[DFT-HSE06] Cu2In5GaP4S4 [I-42m, #121]: lattice constant a = 5.708 Å, lattice constant c = 22.47 Å, density = 4.641 g/cm³, mean distance to the nearest neighbour = 2.411 Å
[M05-2X] MoF6 (molybdenum hexafluoride) [Pnma, #62], +1.5% strain along the [001] axis, no transverse cell relaxation: calculated smallest direct gap = 9.649 eV
[DFT-HSE06] Cd5ZnSSe5 [P3m1, #156]: calculated smallest direct gap = 1.563 eV, hole mass (harmonic mean over directions) = 0.340 m_e
[HSE12] PbSiN2 [I-42d], on the lattice of CaSiN2: calculated smallest direct gap = 1.834 eV
[EAM (force field)] TaW2Ti4Cu2 intermetallic [C2/m, #12] (remark: doubtful: it relaxed to a cell whose proportions differ from the given one's by over 8%): volume = 16.4 Å³/atom
[DFT-PBEsol] GeSi5N8 [I-4, #82]: static dielectric constant = 9.8
[DFT-r2SCAN] Cu3AsS3Se [Ama2]: density of states within about 0.4 eV of the Fermi level = 0.220 states/eV per atom, energy relative to the Cm order = 3.297 meV/atom
[rev-vdW-DF2] Mo3Se4Te2 [P3m1, #156], P = 1 GPa: calculated band gap = 0.49 eV
[PET-MAD-S 1.6 (machine-learned potential)] Pd4Ag2AlZn intermetallic [P4/mmm, #123]: formation energy = -0.50 eV/atom
[r²SCAN+rVV10] PbSn2Se3 (lead tin selenide) [Immm, #71]: formation energy = -0.51 eV/atom
[HISS] NiSb2Se6 [C2/m, #12]: density of states within about 0.2 eV of the Fermi level = 0.317 states/eV per atom
[DFT-HSE06] VCu intermetallic [P4/mmm, #123]: density of states within about 0.2 eV of the Fermi level = 0.616 states/eV per atom, mean Fermi velocity = 5.979 10⁵ m/s
[DFT-r2SCAN] Nb8AlCr3Mo4 intermetallic [Pm-3m, #221], using the Nb8Ta3AlMo4 cell parameters: reflectance at 589 nm = 57.06 %, refractive index at 589 nm = 4.171, extinction coefficient at 589 nm = 3.480, refractive index at 193 nm = 0.786, extinction coefficient at 193 nm = 2.592
[rVV10] MnIrO4 (manganese iridium oxide) [P2/m, #10]: density of states within about 0.2 eV of the Fermi level = 0.477 states/eV per atom, spin polarisation near the Fermi level = 44.94 %, largest spin moment on one atom = 2.624 μB, energy relative to the P21 structure = 0.54 meV/atom
[DFT-HSE06] Lu3YO6 (lutetium yttrium oxide) [R-3, #148]: calculated smallest direct gap = 5.473 eV
[DFT (LDA)] Sn2PtS6 (tin platinum sulfide), 2D sheet (remark: doubtful: it includes the strain energy of another functional's geometry): formation energy = -0.50 eV/atom
[r²SCAN+D3(BJ)] CS2 [Pbcn]: hole mass (harmonic mean over directions) = 1.199 m_e
[DFT (LDA)] SiH8 [I-4m2, #119], P = 0.5 GPa: hole mass (harmonic mean over directions) = 1.204 m_e
[mBEEF] VPdPt intermetallic [Fmm2, #42] (remark: doubtful: it includes the strain energy of another functional's geometry): formation energy = -0.53 eV/atom
[DFT-r2SCAN] Ta3Ru intermetallic [P4/mmm, #123], (001)-plane biaxial strain: +1.5%: lattice constant a = 3.252 Å, lattice constant c = 6.480 Å, density = 15.60 g/cm³, mean distance to the nearest neighbour = 2.801 Å, shortest distance from Ta to its first shell of neighbours = 2.788 Å, longest distance from Ta to its first shell of neighbours = 3.327 Å
[SCAN+rVV10] W2ZrS5Te [P3m1, #156]: density of states within about 0.2 eV of the Fermi level = 0.217 states/eV per atom
[DFT-HSE06] HgZnSe2 (mercury zinc selenide) [Cm, #8], [11-20] axis strained uniaxially by -0.75%: calculated smallest direct gap = 0.725 eV, energy relative to the unstrained cell = 0.009 meV/atom, uniaxial stress, positive in tension = -0.412 GPa
[DFT-HSE06] PbMnWO6 (lead manganese tungsten oxide) [P312, #149], ↑↓↑↓ spin order: largest spin moment on one atom = 2.950 μB
[DFT-HSE06] Fe2Pt3Pd7 intermetallic [C2/m, #12], +1.8% shear, axes [010] and [100]: density of states within about 0.4 eV of the Fermi level = 0.502 states/eV per atom, spin polarisation near the Fermi level = -48.51 %, largest spin moment on one atom = 3.814 μB, energy relative to the unstrained cell = 1.255 meV/atom, shear stress = 1.480 GPa
[optPBE-vdW] yttrium ruthenate pyrochlore, (001) plane strained biaxially by -3%, remaining dimensions unchanged: net magnetic moment = 0.07 μB/atom
[DFT-PBEsol] LaPdAuSn2 intermetallic [P4/nmm, #129], [110] axis strained uniaxially by +0.75%: volume = 22.9 Å³/atom
[DFT-PBEsol] Mg3CdHgSeTe4 [Cm, #8]: elastic Debye temperature = 167.3 K
[rVV10] C18H10S2 [P21/c, #14] (remark: without LO-TO splitting): highest zone-center phonon frequency = 3119 cm-1
[HSE06+D3(BJ)] C16H12N2O8PtS4 [P-1, #2], P = 4 GPa (remark: doubtful: the cell isn't fully relaxed): mean electron effective mass = 1.08 m_e
[SCAN] Si3Sb4 [P-43m, #215]: volume = 27.6 Å³/atom
[PET-OMat-S+D3(BJ) (machine-learned potential)] KPF6 [R-3], +5.4% shear strain between [0001] and [11-20]: energy relative to the unstrained cell = 0.972 meV/atom, shear stress = 0.444 GPa
[r²SCAN+SOC] La4FeCuCo2Ge8 [Cm, #8]: density of states within about 0.4 eV of the Fermi level = 0.510 states/eV per atom